DFT results

With r²SCAN+rVV10, we obtain for NaF (100) with a PbTe (100) overlayer a work of separation W_sep of 0.291 J m⁻², a shortest interfacial contact distance of 3.02 Å and an interface dipole barrier of 0.928 eV.